Calculated properties

compound, case, theory, remark, "activation energy for permeation, from the gas phase to the top of the easiest path through the glass [eV]", "percolation barrier for diffusion through the glass, measured from the deepest site [eV]"
amorphous SiOCN network in which 11% of the atoms are hydrogen (simulation cell Si40O40N18C10H14), "one Ne atom, at the bottleneck of one simulation cell, within a ring of 7 Si, 2 N and 5 O, centered 1.73 Å from the nearest atom of the unperturbed glass, shortest contact Ne···O 2.31 Å", r2SCAN on r2SCAN+rVV10 geometries, not checked against measurements; the glass is a bond-switching model, 1.13, 1.18
non-crystalline SiCN hydrogenated to 21 at.% H (cell formula Si46N32C26H28), "one NH3 molecule, one cell's permeation bottleneck, inside a 7 Si/5 C/2 N ring, center 1.05 Å from the nearest original glass atom position, tightest contact 1.61 Å from H to H", PBE0-D3(BJ) on r2SCAN+rVV10 geometries, "not checked against measurements; the glass is a bond-switching model; for the intact gas, which may also react with the glass; one of the path's saddles is unconfirmed, so the barrier may be too low; a lower path may be missing", 2.32, 3.26